Calculated properties

PET-MAD-S 1.6 (machine-learned potential) gives tetragonal Ag-Pt compound Ag2Pt5 (I4/mmm, #139) a bulk elastic modulus of 166 GPa.
SevenNet-0 (machine-learned potential) predicts that monoclinic lanthanum nitride (LaN2) (C2/c, #15) has a bulk elastic modulus of 110 GPa.
PET-OMat-S+D3(BJ) (machine-learned potential) predicts that Mg3Zn5S5Se3 (P3m1) has a bulk elastic modulus of 64 GPa.
PBEsol predicts that tetragonal Zr-Zn-Ag compound ZrZnAg (I4mm, #107) has a bulk elastic modulus of 114 GPa.
GFN1-xTB (tight binding) gives Ga4Al2P3As3 (P-4m2) a bulk elastic modulus of 56 GPa.
PBEsol predicts that SrAg2Zn2 (I4/mmm) has a bulk elastic modulus of 60 GPa.
PET-MAD-S 1.6 (machine-learned potential) predicts that tetragonal strontium thioaluminate (SrAl2S4) (I422, #97) has a bulk elastic modulus of 41 GPa.
HSE06 gives monoclinic GaAl2BSb4 (Pm, #6) a bulk elastic modulus of 63 GPa.
PBEsol gives hexagonal tantalum nickel arsenide (TaNiAs) (P-62m, #189) a bulk elastic modulus of 213 GPa.
HSE06 predicts that rhombohedral MoGeO2 (R-3m, #166) has a bulk elastic modulus of 163 GPa.
PBEsol gives tetragonal Cr-W-Pt compound CrWPt10 (I4/mmm, #139) a bulk elastic modulus of 286 GPa.
PBEsol gives rhombohedral Cd7STe6 (R-3m, #166) a bulk elastic modulus of 59 GPa.
PET-OMAD-S (machine-learned potential) predicts that orthorhombic CaGeSi (Imma, #74) has a bulk elastic modulus of 60 GPa.
PBEsol gives AgCuCdGeSeS3 (P1) a bulk elastic modulus of 69 GPa.
GAM gives rhombohedral magnesium cadmium zinc telluride (MgCd2ZnTe4) (R3m, #160) a bulk elastic modulus of 30 GPa.
rigid-ion Morse (force field) predicts that monoclinic magnesium zirconium tin oxide (Mg4ZrSnO8) (P2/m, #10) has a bulk elastic modulus of 144 GPa.
PBEsol gives hexagonal Y-Ir compound YIr (P6_3/mmc, #194) a bulk elastic modulus of 118 GPa.
PBEsol gives CaMg2PAs (P3m1) a bulk elastic modulus of 57 GPa.
PBEsol predicts that orthorhombic Ni-Mn-Cu compound Ni4Mn3Cu (Fmm2, #42) (remark: doubtful) has a bulk elastic modulus of 163 GPa.
r2SCAN predicts that cubic Ni-Au-In compound Ni3AuIn8 (Pm-3m, #221) has a bulk elastic modulus of 86 GPa.
PBEsol predicts that trigonal zirconium vanadium indium carbide (Zr3VIn2C2) (P3m1, #156) has a bulk elastic modulus of 133 GPa.
PBEsol gives ScCuSnS3 (Cmc21) a bulk elastic modulus of 39 GPa.
PBEsol predicts that triclinic CaIn2PbIBr5 (P1, #1) has a bulk elastic modulus of 19 GPa.
PET-OMAD-S (machine-learned potential) predicts that orthorhombic La2SSe2 (Immm, #71) has a bulk elastic modulus of 47 GPa.